Calculated properties

- AlN<sub>2</sub>Cl<sub>3</sub> (space group P6<sub>3</sub>mc): r2SCAN, of the electrons alone index of refraction (n) 1.519, refractive index anisotropy (Δn) 0.027
- K2MgB7P9 (space group P1): r2SCAN+rVV10 atomic volume 15.6 A^3/atom
- CuNi<sub>4</sub>YSi<sub>3</sub> (space group Cmcm): r2SCAN formation enthalpy -0.61 eV/atom
- Tl<sub>2</sub>IBr (space group Fm-3m): r2SCAN+rVV10 mass density 7.57 g/cm^3, E<sub>compound</sub> − E<sub>competing</sub> phases 16 meV atom⁻¹, cohesive energy E<sub>c</sub> 2.73 eV/atom
- InCu<sub>3</sub>Lu<sub>2</sub> (space group P6<sub>3</sub>/mmc): r2SCAN mass density 10.20 g/cm^3, E<sub>compound</sub> − E<sub>competing</sub> phases 94 meV atom⁻¹, cohesive energy E<sub>c</sub> 4.07 eV/atom, D(E<sub>F</sub>) 0.54 per eV per atom
- Ti3PO2 (space group P-3m1): r2SCAN net magnetic moment μ 0.00 μB per atom
- FeCu<sub>4</sub>LiO<sub>8</sub> (space group R3m): r2SCAN atomic volume 9.8 A^3/atom
- In<sub>2</sub>LiSbO<sub>6</sub> (space group Pmn2<sub>1</sub>): r2SCAN atomic volume 12.2 A^3/atom